transition-state theory with Eckart tunneling on ωB97M-V//ωB97X-D3(BJ) predicts that the gas-phase protolysis TiCpCl3 + HCOOH → Ti(HCOO)Cl3 + CpH (remark: this method missed its lab check on rates) has a log₁₀ of the rate coefficient in cm³ molecule⁻¹ s⁻¹ at 100 °C in the high-pressure limit of -34.4, a log₁₀ of the rate coefficient in cm³ molecule⁻¹ s⁻¹ at 200 °C in the high-pressure limit of -30.5, a log₁₀ of the rate coefficient in cm³ molecule⁻¹ s⁻¹ at 300 °C in the high-pressure limit of -27.9 and a log₁₀ of the rate coefficient in cm³ molecule⁻¹ s⁻¹ at 400 °C in the high-pressure limit of -26.0.
r²SCAN gives Os on Al's site in CuAl2 in I4/mcm (remark: not checked against measurements) a dissolution energy of Os with elemental bulk Os and Al as reference states of 0.55 eV.
r2SCAN ΔSCF on r2SCAN+rVV10 geometries gives an F atom (bonded to Ta; 4.4 Å above the adsorbate-free surface's top heavy atom) of intact adsorbed TaF5 on clean (111) surface of iridium (areal coverage of 0.98 per square nanometer) (remark: not checked against measurements; a charge-transfer final state, so the main line may lie higher) a ΔE_B(F 1s) + Φ(adsorbate-free surface), relative to the average over 5 F bonded to Ta in gaseous TaF5 of -3.42 eV and a final-state (screening) part of the F 1s shift (relative to F bonded to Ta in gaseous TaF5, a mean over 5 such atoms, after adding the adsorbate-free surface's work function) of -2.47 eV.
HSE predicts that the hydrogen–scandium complex (H_i–Sc_Hf) in o-HfO2 in Pca21 (charge -1, spin 1/2, about C1 symmetry, nucleus: Sc with 7 O at 2.11 to 2.31 Å and 1 H at 2.39 Å, part of the defect, 2.39 Å from the atom with the most spin) (remark: not checked against measurements; this charge is never the stable one; the electron may be partly the host's own) has an e²qQ/h of ⁴⁵Sc of -9.89 MHz and a η_Q of 0.58.
rev-vdW-DF2 gives SiH3SiH2SiH2* on Si-terminated tetragonal WSi2(112) with F* preadsorbed at 14.5 nm⁻² (periodic surface cell of 1.24 square nanometres) (remark: the surface itself rearranges; the layer rearranges into a higher form than its reference, and a lower one may exist; the layer has a lower arrangement that the search missed; may include a further rebuilding of the surface) a Bader charge on the adsorbate (net) of 0.48 e, a ΔΦ (after minus before adsorption) of -0.75 eV and a top harmonic vibrational frequency of the adsorbed species of 2174 1/cm.
RPBE//r2SCAN+rVV10 gives the ligand transfer O* + Hacac → O-H* + acac*, which hands acac to a top Ga atom (originally bonded to 3 O) on unmodified β-Ga2O3(010) surface (in-plane supercell area: 1.37 nm2) (remark: not checked against measurements; the surface is metastable, as it has a lower form) a reaction energy from the separated reactants to the product, in the surface's lowest form found of -2.25 eV.
rev-vdW-DF2 gives subsurface H_i at the Al-terminated γ-TiAl(110) surface (indices of the four-atom cell, 1.5 H atoms/nm², most stable site 2.15 to 5 Å deep) a frequency ν of the softest of the three localized H modes with the host held fixed of 275 1/cm, an intermediate frequency among the three frozen-host vibrational modes of the hydrogen atom of 1112 1/cm and a highest of three vibrational eigenfrequencies with only the H atom free to move of 1133 1/cm.
HSE06 on r2SCAN geometries gives an In atom (bonded to 6 O; 2.67 Å from the defect) at interstitial H (charge +1; as a hydroxyl; nearest metals Zn at 2.4 Å, In at 2.6 Å, In at 2.7 Å, In at 2.7 Å and Zn at 3.0 Å) in amorphous In-Zn oxide (In:Zn = 2:1) (remark: such values missed their lab check, which had only other elements; a learned potential made the glass; includes a lasting rearrangement of the glass) a ¹¹⁵In quadrupolar coupling constant C_Q of -137 MHz.
CCSD(T)//ωB97X-D3(BJ) gives gas-phase ligand exchange between GaH(CH3)2 and SiH4 to form GaH2(CH3) and SiH3CH3 (remark: not checked against measurements; its basis overbinds saddles with such heavy atoms, so the barrier is probably too low) a 298 K activation enthalpy for the singlet channel measured from the separated-reactant asymptote of 112.4 kJ mol⁻¹.
ωB97M-V/SMD//B3LYP-D4 with no outer waters predicts that [Fe(NO3)(OH)(H2O)4] in aqueous solution (octahedral, quintet, ligand bound by 1 O; ligand, in any protonation state: nitrate) has a HOMO energy level (E_HOMO) of -8.285 eV, a lowest unoccupied MO energy (orbital may be spatially diffuse) of 0.559 eV, a Gibbs energy of solvation in a continuum solvent of -185.1 kJ mol⁻¹ and a total dipole μ_tot of 13.80 D.
r²SCAN predicts that the germanium vacancy in rutile GeO2 in P42/mnm (spin state with total moment 2 μB for defect charge -2 and 1 μB for defect charge -3) (remark: such values missed their lab check) has an energy released on relaxing charge state -2 from the equilibrium geometry of charge state -3 to its own of 0.55 eV, a Huang-Rhys parameter for charge state -2, from the relaxed geometry of charge state -3 of 10, an effective harmonic phonon energy of the q = -2 potential energy curve in the -2/-3 configuration coordinate diagram of 32 meV, an energy released on relaxing charge state -3 from the equilibrium geometry of charge state -2 to its own of 0.69 eV, a Huang-Rhys parameter for charge state -3, from the relaxed geometry of charge state -2 of 14 and an effective harmonic phonon energy of the q = -3 potential energy curve in the -2/-3 configuration coordinate diagram of 34 meV.
RPBE//r2SCAN+rVV10 predicts that the reaction F* + BF2* → BF3 (ligand's removal by a reducing agent's fragment; following BF3 → BF2* + F*; the grafted B is bonded to one Al of the surface) on adsorbate-free Al(111) (1.10 nm² simulation cell) (remark: not checked against measurements) has a barrier height of 0.10 eV and an E_b,rev referenced to the adsorbed products of 0.03 eV.
LAK on r2SCAN geometries gives an O atom (bonded to 1 In and 2 Ga at 1.83 to 2.12 Å) in amorphous In-Ga-O with In:Ga = 1:2 (pristine, quenched model 6) (remark: such values missed their lab check; a learned potential made the glass) a ¹⁷O QCC (C_Q) of 4.33 MHz.
CCSD(T)//ωB97X-D3(BJ) predicts that the gas-phase dissociative electron attachment e⁻ + SiMe3(OAc) → SiMe2(OAc)⁻ (rearranged) + CH3 (remark: not checked against measurements) has a 0 K thermochemical limit for the reaction of 2.63 eV.
r2SCAN on HSE06 geometries gives the vacancy–scandium complex (V_O–Sc_Zr) in m-ZrO2 (charge 0, spin 1/2, on the O site with 3 Zr at a mean 2.09 Å, about C1 symmetry, nucleus: O with 4 Zr at 2.16 to 2.28 Å, 2.21 Å from the atom with the most spin) (remark: in a test radical the isotropic part was over 25% off the all-electron value) a ¹⁷O Fermi contact term of -5.99 MHz and an axial component of the ¹⁷O hyperfine tensor, (A∥ − A_iso)/2 of -1.35 MHz.
r²SCAN gives an O atom (bonded to 4 In; 3.64 Å from the defect) at interstitial H (charge -1; as a hydroxyl; nearest metals In at 2.6 Å, In at 2.6 Å, Ga at 2.8 Å, Ga at 2.9 Å and In at 2.9 Å) in amorphous In-Ga-O with In:Ga = 2:1 (remark: such values missed their lab check; a learned potential made the glass; it may ionize in a larger cell; metals trap two of the electrons, and in HSE06 such forms are almost never as stable as charge +1; includes a lasting rearrangement of the glass) a ¹⁷O QCC (C_Q) of -1.68 MHz and an asymmetry parameter η of the electric field gradient tensor of 0.61.
r2SCAN with semicore states predicts that an O atom (bonded to 1 Ga and 2 Zn at 1.79 to 1.97 Å) in amorphous Ga-Zn oxide (Ga:Zn = 1:2) (defect-free, quenched sample 3) (remark: such values missed their lab check; a learned potential made the glass) has a ¹⁷O QCC (C_Q) of 3.34 MHz.
r²SCAN predicts that an O atom (bonded to 3 Ga; 3.00 Å from the defect) at interstitial H (charge +1; as a hydroxyl; nearest metals Ga at 2.4 Å, Zn at 2.5 Å, Zn at 2.6 Å, Ga at 2.7 Å and Ga at 3.0 Å) in amorphous Ga-Zn-O with Ga:Zn = 2:1 (remark: such values missed their lab check; a learned potential made the glass; includes a lasting rearrangement of the glass) has a ¹⁷O QCC (C_Q) of 3.92 MHz and an asymmetry parameter η of the electric field gradient tensor of 0.21.
r2SCAN+rVV10 gives the reaction H2 → H* + H* (dissociative adsorption) on MgO(100) surface, no adsorbates or surface termination groups (1.41 nm² simulation cell) (remark: not checked against measurements) a reactant adsorption energy (negative if bound) of -0.08 eV.
r2SCAN+rVV10//rev-vdW-DF2 gives the reaction H2O* + Cl* → HCl* + OH* on Mo(321) precovered with 7.2 Cl per nm² (periodic surface cell of 1.11 square nanometres) (remark: not checked against measurements) a ΔE_rxn (species adsorbed separately) of 0.86 eV.
HSE gives the vacancy–zinc complex (V_Al–Zn_Al) in sapphire (Al2O3) (lowest-energy structure taken separately for each charge) (remark: the spin is unsure; the supercell may bias an open shell's anisotropy; not checked against measurements) a formation energy shift per percent of tensile biaxial (001) strain, q = -1, at E_F = E_V of -306 meV/%, a dE_f/dε for uniaxial stress ∥ [100] (ε > 0 in tension, q = -1, E_F = E_VBM, min. over orientations) of -120 meV/% and a maximum strain derivative of the defect formation energy over orientations, uniaxial tension along [100], charge state -1, Fermi level at the VBM of -98 meV/%.
rev-vdW-DF2 predicts that the band of the antisymmetric N-H stretch of weakly hydrogen-bonded NH2 bonded to Si (2 modes per cell) at the reacting site after the step N-H* + HfBr4 → N-HfBr3* + HBr on β-Si3N4(0001) with 6.0 NH2/nm² and 6.0 NH/nm² (slab model with a cell area of 1.5 nm²) (remark: such values missed their lab check in r2SCAN+rVV10; the product may have lower forms) has an intensity-weighted centroid of the harmonic frequencies of 3466 1/cm.
LAK on r2SCAN geometries gives an O atom (bonded to 3 Ga; 3.34 Å from the defect) at an O vacancy holding two H (charge +2; as one H on metal and a hydroxyl; the missing O was bonded to 2 In and 1 Ga; nearest metals In at 2.0 Å, In at 2.1 Å, Ga at 2.8 Å, Ga at 3.0 Å and Ga at 3.4 Å) in In-Ga-Zn oxide (amorphous, 3:2:1 metal atomic ratio) (remark: such values missed their lab check; a learned potential made the glass) a ¹⁷O QCC (C_Q) of 4.85 MHz.
PBE0-D3(BJ)/SMD//B3LYP-D4 predicts that the Si(OH)F2-OSi(OH)3 + 2 HF reaction (aqueous, Si-O cleavage, SiO2 cluster model) (associative route in 1 M pre-associated etchant with 3 extra explicit solvent waters) (remark: this method missed its lab check) has a Gibbs free energy barrier at 25 °C (largest rise from the reactants or any preceding minimum) of 35.0 kJ mol⁻¹ and a log₁₀(k_TST/s⁻¹) per bond (25 °C, [preassociated etchant] = 1 M) of 6.7.
ωB97M-V/C-PCM//B3LYP-D4 predicts that the Ge–Si oxidation reaction between HO2⁻ and the GeH2(SiH3)–SiH3 molecular cluster model of SiGe in aqueous solution (extra explicit H2O: 4, etchant: 1 mol/L, reaction type: multistep oxidation) (remark: this method missed its lab check) has a complexation free energy at 25 °C (reactant complex minus separated reactants) of 24.7 kJ mol⁻¹, a ΔG_TS1 relative to the sum of the isolated reactants (Si–O bond making, T = 25 °C) of 31.1 kJ mol⁻¹, a Gibbs free energy of the first intermediate (bond intact) relative to the separated reactants at 25 °C of 11.1 kJ mol⁻¹, a free energy of the second transition state (Ge–Si bond breaking) relative to the isolated reactants at 25 °C of 36.7 kJ mol⁻¹, a second-intermediate free energy ΔG measured from the separate reactants at 25 °C (bond ruptured, nothing bound in its place) of 4.5 kJ mol⁻¹ and a Gibbs energy of the third transition state relative to the separated reactants (Ge-O forms, O-O breaks and H transfer, 25 °C) of 33.8 kJ/mol.
r²SCAN predicts that interstitial iridium in GaN (charge -1, atom: Ir with 3 N at 2.10 to 2.49 Å and 5 Ga at 2.19 to 2.54 Å, part of the defect) has a ground-state Bader charge of Ir of -0.48 e.
LAK on r2SCAN geometries predicts that a Zn atom (bonded to 3 O; 3.63 Å from the defect) at interstitial H (charge +1; as a hydroxyl; nearest metals Ga at 2.4 Å, In at 2.5 Å, Zn at 2.6 Å, Zn at 2.7 Å and In at 3.2 Å) in In-Ga-Zn oxide (amorphous, 2:1:3 metal atomic ratio) (remark: such values missed their lab check; a learned potential made the glass; includes a lasting rearrangement of the glass) has a ⁶⁷Zn quadrupolar coupling constant C_Q of 51.6 MHz.
r²SCAN gives HfO2 (polar orthorhombic Pca2₁) doped with Y on 6.25% of the cation sublattice and charge-balanced by vacancies on 1.56% of O sites (uniform switching through the tetragonal structure, (001) film, ε_biax = +2%, one quasirandom Hf30Y2O63 cell) (remark: not checked against measurements; the tetragonal structure is no minimum here, so the path may pass by others) a relative energy of the reversed state (initial state = 0, dopants not redistributed) of 15.8 meV per formula unit and a switched charge density along c divided by two (P_s) of 39.8 μC cm⁻².
HSE06 on r2SCAN geometries predicts that an H atom (of a hydroxyl; nearest O at 0.979 and 2.14 Å; its O has Ga at 1.90 Å (which has 4 O), In at 2.25 Å (6 O)) at interstitial H (charge -1; as a hydroxyl; nearest metals Ga at 2.5 Å, In at 2.6 Å, In at 2.6 Å, Ga at 2.6 Å and In at 3.1 Å) in In-Ga-Zn oxide (amorphous, 3:1:1 metal atomic ratio) (remark: such values missed their lab check, which had only other elements; a learned potential made the glass; metals trap two of the electrons, and in HSE06 such forms are almost never as stable as charge +1) has a ²H quadrupole coupling C_Q (eQV_zz/h) of 0.255 MHz and an asymmetry parameter η of the electric field gradient tensor of 0.07.
r²SCAN predicts that vacancy-mediated rhodium diffusion in W2C in P-31m (W-substitutional, in a pair with V_W, rich limits at Δμ_i = 0 or zero vacancy formation energy, whichever is reached first, without other compounds) (remark: this method missed its lab check; diffusion in real samples may be far faster) has an activation energy of diffusion with equilibrium vacancies, W-rich of 4.08 eV and an activation energy of diffusion with equilibrium vacancies, C-rich of 4.04 eV.
r²SCAN predicts that C bound to the Si vacancy in RhSi in Pnma (C coordinated by 5 Rh) has a shortest carbon-rhodium distance of 2.13 Å and an off-centre distance of carbon from the closest ideal silicon site (vacated) of 0.43 Å.
r2SCAN on HSE06 geometries predicts that a cobalt substitutional on lanthanum in hexagonal La2O3 (charge -2, spin 1, about C1 symmetry, nucleus: La with 7 O at 2.37 to 2.71 Å and 1 Co at 3.10 Å, 3.1 Å from the atom with the most spin) has a Voronoi spin population of the atom of -0.013 electrons.